[MS2] C15 ScIr2 in Fd-3m, Nb substituting for Sc, 1 in 8 (remark: doubtful: it includes the strain energy of another functional's geometry): substitution energy = 1.64 eV
[PET-OMAD-S (machine-learned potential)] rock-salt InP, In-site Pt, 1 in 16: substitution energy = -0.98 eV
[SevenNet-0 (machine-learned potential)] delafossite AgAlO2 in No. 166, O-site Br, 1 in 14: substitution energy = 3.72 eV
[PBEsol] orthorhombic Cs4Cu2SbBi in No. 38, Cu-site Hg, 1 in 8 (remark: doubtful): substitution energy = -0.18 eV
[r2SCAN] Ca5Ir3O12 in P-62m, Cl substituting for O (4-fold site), 1 in 24: substitution energy = 1.34 eV
[MS0] rhombohedral La3BiO in No. 166, O-site H, 1 in 9 (remark: doubtful: it includes the strain energy of another functional's geometry): substitution energy = 5.04 eV
[MACE-MPA-0 (machine-learned potential)] monoclinic BaPtAs2O8 in No. 12, As-site Bi, 1 in 6: substitution energy = 2.51 eV
[HSE06] KHBr2 in I4/mcm, S substituting for Br, 1 in 16: substitution energy = 2.16 eV